Calculated properties

CuRhZrSc in F4̄3m by BLYP (remark: doubtful: it includes the strain energy of another functional's geometry) → ΔE_f -0.60 eV/atom
Ca2AlSi3 in Imm2 by DFT (r2SCAN) → ΔE_f -0.42 eV/atom
InLaLi₂Te₄ in P2/m by DFT (PBEsol) → ΔE_f -0.90 eV/atom
Pb₆S₂TeSe₃ in Amm2 by PET-MAD-S 1.6 (machine-learned potential) → ΔE_f -0.64 eV/atom
SnOsTaLi in F4̄3m by DFT (PBEsol) → ΔE_f -0.31 eV/atom
ZrTiS4Br4 in C2 by HSE06+D3(BJ) → ΔE_f -1.39 eV/atom
BiPdLa in F4̄3m by DFT (LDA) → ΔE_f -1.01 eV/atom
GaSiCN in P3m1 by PBEsol+D3(BJ) (remark: doubtful: it includes the strain energy of another functional's geometry) → ΔE_f -0.55 eV/atom
NiRuCaSi₂ in I4̄m2 by DFT (PBEsol) → ΔE_f -0.73 eV/atom
Ga₃AuMg₃Ge₂ in P6̄2m by MACE-MPA-0 (machine-learned potential) → ΔE_f -0.22 eV/atom
MnP-type NiSi by hybrid DFT (HSE06) (remark: doubtful: it includes the strain energy of another functional's geometry) → ΔE_f -0.53 eV/atom [experiment: formation enthalpy -85.772 kJ/mol]
NiTaB₄ in Cmmm by TM (remark: doubtful: it includes the strain energy of another functional's geometry) → ΔE_f -0.35 eV/atom
W₃Ta₂CN₄ in P6̄m2 by DFT (r2SCAN) → ΔE_f -0.49 eV/atom
Pb4SSe2Te in P2/m by DFT (r2SCAN) → ΔE_f -0.61 eV/atom
LiKSO₄ in F4̄3m by vdW-DF2 → ΔE_f -2.00 eV/atom
PbPtYLi in F4̄3m by PET-OMat-S+D3(BJ) (machine-learned potential) → ΔE_f -0.78 eV/atom
Ca₄TeO₃ in Pm3̄m by DFT (LDA) → ΔE_f -2.20 eV/atom
Ta₂AlLuO₈ in Imm2 by DFT (LDA) (remark: doubtful: it includes the strain energy of another functional's geometry) → ΔE_f -3.34 eV/atom
TiZrGe₂O₈ in C222 by hybrid DFT (HSE06) (remark: doubtful: it includes the strain energy of another functional's geometry) → ΔE_f -2.51 eV/atom
Zr4Ge2CN in P-3m1 by DFT (r2SCAN) → ΔE_f -1.11 eV/atom
CdNaI₃ in C2/m by HSE06+D3(BJ) → ΔE_f -1.22 eV/atom
HgMgNa₂F₆ in R3 by RPA@r2SCAN → ΔE_f -2.77 eV/atom
IrB₂ in Pmmn by DFT (r2SCAN) → ΔE_f -0.11 eV/atom
CuCsSe in Cmcm by MS-PBEl → ΔE_f -0.70 eV/atom
ZnCd₃SeTe₃ in Cm by vdW-DF3-opt2 (remark: doubtful: it includes the strain energy of another functional's geometry) → ΔE_f -0.41 eV/atom
ZnGeS2 in R3m by DFT (LDA) → ΔE_f -0.53 eV/atom
In6PAs4Sb in P3m1 by DFT (LDA) → ΔE_f -0.17 eV/atom
SnInTlMgS₄ in I222 by DFT (PBEsol) → ΔE_f -0.61 eV/atom
HfTa2Zr3N6 in P-6m2 by PET-OMat-S (machine-learned potential) → ΔE_f -1.54 eV/atom
ZnCu₂SiS₃Se in Cm by r2SCAN+SOC → ΔE_f -0.64 eV/atom
Nb₂SrBa₂O₈ in R3̄m by WC (remark: doubtful: it includes the strain energy of another functional's geometry) → ΔE_f -2.94 eV/atom
TaLiO₃ in P1̄ by MACE-MPA-0 (machine-learned potential) → ΔE_f -2.83 eV/atom [experiment: TaLiO3 (hexagonal, R3c): formation enthalpy -1419.2 kJ/mol (298 K)]